{"formula": "divanadium nitride", "sg": "P-31m, #162", "case": "silicon diffusion by exchange with a vacancy, on the V sublattice, in a pair with one V vacancy", "xc": "PBEsol on r²SCAN geometries", "remark": "not checked against measurements", "vacancy–solute binding energy, positive for attraction [eV]": 0.46}
{"formula": "Ti2AlC", "sg": "P63/mmc", "case": "Cr migration by the vacancy mechanism, on Al's site, paired with a vacancy of Al", "xc": "PBEsol on r²SCAN geometries", "remark": "not checked against measurements", "vacancy–solute binding energy, positive for attraction [eV]": 0.07}